LaNdMn4GeSi3 in Amm2, #38 by r²SCAN => modulus of elasticity in shear 65 GPa, Young modulus 157 GPa
LaCo14B2 in I4/mmm, #139 by r²SCAN => modulus of elasticity in shear 86 GPa, Young modulus 222 GPa